DFT results

We ran LAK on r2SCAN geometries on an In atom (neighbours O at 2.14, 2.15, 2.18, 2.33 and 2.54 Å; nearest metal Zn at 2.99 Å; 2.01 Å from the defect) with the most spin in its sphere at an O vacancy (charge +1; the missing O was bonded to 2 In and 1 Zn; nearest metals In at 2.0 Å, In at 2.0 Å, Zn at 2.2 Å, Zn at 3.1 Å and Ga at 3.1 Å) in InGaZnO4 (amorphous, low density, 5.24 g/cm³) (remark: a learned potential made the glass; this form is never the stable one in HSE06) and found that its net s spin on the atom (in its PAW sphere) is 0.109 electrons, its net p spin on the atom (in its PAW sphere) is 0.063 electrons and its net d spin on the atom (in its PAW sphere) is 0.005 electrons.